Task: estimate the PBEsol+D3 result for a 2D sheet of brucite (MgH2O2) (3L).
Answer: orientationally averaged effective hole mass (harmonic average) 0.957 m0

Q: What does r²SCAN give for Zn on a lattice site in fcc cobalt metal (site fraction 1/27)?
A: The average DOS within approximately ±0.4 eV of the Fermi level is 0.736 states/eV per atom, the spin polarization near the Fermi level is -63.30 %, the net magnetic moment of the simulation cell (spin only) is 46.76 μB and the largest single-site spin moment (m_max) is 1.877 μB.